DFT results

hydrogenated amorphous silicon carbide (SiC:H) with 42% H (modelled as Si40C44H60), reaction Si-H + H2 → Si-H + H2 of one molecule with one Si-H bond, at one 1.5 Å bond picked as typical, with the attacked Si bonded to 1 H and 3 C, and the leaving H to 1 Si; r2SCAN+rVV10 (remark: not checked against measurements; the glass is a bond-switching model); encounter complex energy relative to the infinitely separated molecule and glass 0.47 eV
amorphous InGaZnO_x (In/Ga/Zn molar ratio 10/1/1), In atom (bonded to 5 O; 3.61 Å from the defect) at an O vacancy holding one H (charge +1; as H on metal; the missing O was bonded to 3 In; nearest metals In at 1.8 Å, In at 2.2 Å, In at 2.3 Å, In at 3.2 Å and In at 3.6 Å); LAK on r2SCAN geometries (remark: such values missed their lab check, which had only other elements; a learned potential made the glass); C_Q (e²qQ/h) of ¹¹⁵In -242 MHz
amorphous Ga-Zn mixed oxide with a molar Ga-to-Zn ratio of 1:1, O atom (bonded to 2 Ga and 1 Zn; 3.45 Å from the defect) at an O vacancy (charge 0; the missing O was bonded to 1 Ga and 2 Zn; nearest metals Ga at 1.4 Å, Zn at 1.6 Å, Zn at 2.2 Å, Ga at 3.1 Å and Ga at 3.5 Å); r2SCAN (remark: such values missed their lab check; a learned potential made the glass; the sign means little, as η is near 1); NQCC C_Q for ¹⁷O 4.94 MHz; η (EFG) 0.90
bare GaAs(110), band of the Hf-Cl stretch of Cl bonded to Hf (the higher in wavenumber of 2 such; one mode per cell) at the reacting site after the step HfCl4 → HfCl3* + Cl*, supercell cross-section 1.4 nm²; PBEsol (remark: not checked against measurements; the product may have lower forms; rough, from few k-points); integrated IR absorption intensity per cell, summed over both in-plane polarisations 34 km/mol
H-Si(110) surface with each top Si atom singly terminated, etch step (*Si)(*SiH)2SiH + HF(g) + H2O(g) → (*Si)(*SiH)2SiF + H2(g) + H2O(g) (HF replacing H, with H2O as the proton's relay), supercell cross-section 1.25 nm²; HSE06-D3(BJ)//r2SCAN+rVV10 (remark: not checked against measurements); total binding energy of the two coadsorbed reactants relative to the free molecules and surface (negative if bound) -0.65 eV; energy of the separated products relative to the separated reactants -0.83 eV; adsorbed product complex energy with respect to the isolated reactants -1.11 eV; energy cost of releasing both volatile products from the surface into the gas phase 0.28 eV
Ge(100)-(2×1):H,OH (one of each per dimer, OH at the same end of every dimer in a row), band of the rock of CH3 bonded to Si (mixed with the antisymmetric Si-C stretch of CH3 bonded to Si; the 3rd highest in wavenumber of 3 such; 3 modes per cell) at the reacting site after the step O-H* + SiMe3(NMe2) → O-SiMe3* + HNMe2, supercell cross-section 1.3 nm²; r2SCAN+rVV10 (remark: the product may have lower forms); weight of the assigned motion in the band 69 %
MoSi2 (I4/mmm), Al on Si's site; PBEsol + defect scattering theory (remark: not checked against measurements; only the initial slope, as a whole at.% may add far less; may not be converged with the cell's size); orientationally averaged specific residual resistivity (dilute limit) 10.2 μΩ cm per at.%
ZrO2 in the polar orthorhombic Pca2_1 phase, (101)-oriented film, +3% biaxial strain; r2SCAN+rVV10; ECN(Zr) 6.5; average first-shell bond length of Zr 2.155 Å; ECN(O) 3.3; average first-shell bond length of O 2.157 Å
the gas-phase abstraction WCl5 + SiCl3 → WCl4 + SiCl4; ωB97M-V//ωB97X-D3(BJ) (remark: this method missed its lab check on transition metals' reaction enthalpies; strong spin-orbit coupling is left out); ΔH_rxn at 298 K -218.1 kJ mol⁻¹; free enthalpy of reaction ΔrG at 100 °C and 1 bar -212.2 kJ mol⁻¹; free enthalpy of reaction ΔrG at 200 °C and 1 bar -210.2 kJ mol⁻¹; free enthalpy of reaction ΔrG at 300 °C and 1 bar -208.0 kJ mol⁻¹; free enthalpy of reaction ΔrG at 400 °C and 1 bar -205.8 kJ mol⁻¹
beta-Ga2O3, Mn_Ga, charge 0, spin 2, on the Ga site with 6 O at a mean 2.00 Å, about C1 symmetry, nucleus: Ga with 4 O at 1.83 to 1.87 Å, 3.28 Å from the atom with the most spin, mean of 2 alike; r2SCAN on HSE06 geometries (remark: the isotropic part lacks core polarization; in a test radical the isotropic part was over 25% off the all-electron value); gallium-69 contact hyperfine constant 8.50 MHz; anisotropic part (A∥ − a_iso)/2 of the ⁶⁹Ga hyperfine interaction 0.72 MHz
aqueous [Mn(NH3)(OH)(H2O)4]²⁺, octahedral, quintet; ωB97M-V/SMD//B3LYP-D4 with no outer waters; energy of the highest occupied molecular orbital -10.768 eV; LUMO energy (may be a diffuse state) -1.253 eV; solvation energy from a continuum solvent model -961.0 kJ mol⁻¹; μ about the COM 11.18 D
monoclinic HfO2 (P21/c), P on O's site, charge 0, spin 1/2, on the O site with 3 Hf at a mean 2.08 Å, about C1 symmetry, nucleus: P with 4 Hf at 2.42 to 2.78 Å and 3 O at 2.59 to 2.76 Å, part of the defect and with the most spin; HSE06 (remark: this charge is never the stable one; the isotropic part lacks core polarization); isotropic ³¹P hyperfine coupling constant 128 MHz; axial hyperfine parameter b of phosphorus-31 (with A∥ = a + 2b) 241 MHz